First-principles data

Q: What does RPBE give for Pd6Ac2Si (011) [Pmmn, no. 59] (remark: on (011), C next to Pd, O to Ac and Pd)?
A: The RPBE activation energy for CO2 dissociation from the gas phase is 1.02 eV, the ΔE‡(CO2* dissociation, RPBE) is 1.58 eV, the RPBE transition-state energy for CO2 dissociation is 1.02 eV and the RPBE dissociative adsorption energy of CO2 (adjacent fragments) is 0.06 eV.